Calculations on FeNi6Pd2 (#12) with r2SCAN yield a Fe 3d projected DOS at the Fermi level (states/eV per Fe atom) of 0.35, a Ni 3d projected DOS at the Fermi level (states/eV per Ni atom) of 0.84 and a Pd 4d projected DOS at the Fermi level (states/eV per Pd atom) of 0.32.

Calculations on SrNi4Ge4 (#87) with r2SCAN yield an interband contribution to ε2 at 0.5 eV of 18, an interband contribution to ε2 at 0.75 eV of 10, an interband contribution to ε2 at 1 eV of 15, an interband contribution to ε2 at 1.25 eV of 20, an interband contribution to ε2 at 1.5 eV of 29 and an interband contribution to ε2 at 2 eV of 28.

Calculations on Cu8Zn2Ga (C2/m) with r2SCAN yield a gallium 4p occupation number per atom of 2.9 and a band center ε_4p − EF of occupied Ga states of -4.11 eV.

Calculations on CaOsSi (#129) with r2SCAN yield an E_f of -0.54 eV atom⁻¹.

Calculations on Cs3Hg2Br5Cl2 (I4/mmm) with HSE06 yield a computed bandgap of 0.69 eV.

Calculations on Sr2Pt3AuAs4 (#115) with r2SCAN yield an arsenic 4p occupation number per atom of 3.8 and a band center ε_4p − EF of occupied As states of -4.00 eV.

Calculations on La3Rh2 (#148) with r2SCAN yield a G of 11.5 GPa, a tensile modulus of 32.2 GPa, a negative ratio of transverse to axial strain of 0.41, a mass per unit volume of 7.81 g/cm^3, a bulk modulus of elasticity of 57.2 GPa and a universal anisotropy index A^U of 0.39.

Calculations on Sc2HfCu3 (#65) with r2SCAN yield a Sc 3d projected DOS at the Fermi level (states/eV per Sc atom) of 0.80, a Hf 5d projected DOS at the Fermi level (states/eV per Hf atom) of 1.37 and a Cu 3d projected DOS at the Fermi level (states/eV per Cu atom) of 0.14.

With r²SCAN+rVV10, we obtain for TlCdSF (#166) a volume per atom of 23.9 Å^3/atom.

With r²SCAN+rVV10, we obtain for LuHI2 (#194) an electron DOS effective mass of 3.1 m₀, an effective DOS Nc (T = 300 K) of 1.4e+20 cm⁻³, an energy separation to the next conduction band of 0.48 eV, a mh of 0.94 m₀, a hole DOS effective mass of 1.6 m₀ and an effective density of states at the valence band edge at 300 K of 5.1e+19 cm⁻³.

With r2SCAN, we obtain for KMg2AlF8 (#12) an effective electron mass in the b direction of 0.56 m₀, an electron effective mass me* at 2° from c of 0.59 m₀ and an electron effective mass at 2° from the normal to the bc plane of 0.61 m₀.

With r2SCAN, we obtain for PdPtAg14 (#38) a volume per atom of 16.9 Å^3/atom.

Calculations on LaScMgSn2 (#119) with r2SCAN yield an average Bader volume of La of 26.8 Å³, an average Bader volume of Sc of 14.3 Å³, an average Bader volume of Mg of 7.9 Å³ and an average Bader volume of Sn of 43.4 Å³.

With r2SCAN, we obtain for BaNi3 (#194) a CIELAB lightness L* of 78, an a* (CIELAB colour) of 1, a b* coordinate in CIELAB colour space of 5 and a C* of 5.

With r²SCAN+rVV10 shifted to the HSE06 gap, we obtain for PtC4O2N2H10Cl2 (#2) a n∞ of 1.79, an electronic dielectric constant of 3.22, an index of refraction n for 589 nm light of 1.83, a birefringence Δn at long wavelengths of 0.190, a birefringence (λ = 589 nm) of 0.214 and a reciprocal dispersive power of 31.

Calculations on BaYAuTe2S (#63) with r²SCAN+rVV10 yield an electron DOS effective mass of 0.62 m₀, an effective DOS Nc (T = 300 K) of 1.2e+19 cm⁻³, an energy separation to the next conduction band of 0.26 eV, a mh of 0.40 m₀, a hole DOS effective mass of 0.50 m₀ and an effective density of states at the valence band edge at 300 K of 8.8e+18 cm⁻³.